Si–Cl bond cleavage in SiCl(OH)2-Cl by F⁻ in aqueous solution, 3 extra explicit H2O, [etchant] = 1 M, associative pathway; r2SCAN-D4/SMD//B3LYP-D4 (remark: this method missed its lab check; the change with temperature is unreliable); log10 of the Eyring rate per bond in s⁻¹ (80 °C, 1 mol/L of etchant): 7.5